PBE gives InNaO2 in R-3m (+2.4% biaxial strain in the (0001) plane, other dimensions held) an electron effective mass of 0.25 m_0. PBEsol predicts that AlSc2N3 in Immm (+3% biaxial strain in the (001) plane) (remark: doubtful) has an electron effective mass of 0.32 m_0.